{"formula": "rhodium adatom on tantalum (100)", "xc": "r2SCAN+rVV10", "remark": "the program warned about an electronic state", "shortest adatom–Ta bond length at the saddle point of the hop with the lowest activation energy [Å]": 2.35, "vertical distance above the clean surface's outermost atom at the saddle of the minimum-barrier hop [Å]": 1.01, "QTAIM (Bader) charge at the saddle point of the lowest-barrier hop [e]": -1.15, "adatom spin moment magnitude (Hirshfeld) at the lowest-barrier hopping saddle point [Bohr magnetons]": 0.25}
{"formula": "one F adatom on pristine θ-TaN(0001) with Ta termination", "xc": "rev-vdW-DF2", "adatom–Ta bond length (shortest) at the most stable site [Å]": 2.21, "zad − z_top(clean) at the lowest-energy site [Å]": 1.37, "Bader charge at the most stable site [e]": -0.76, "unsigned Hirshfeld spin moment of the adatom in its ground-state adsorption site [Bohr magnetons]": 0.00}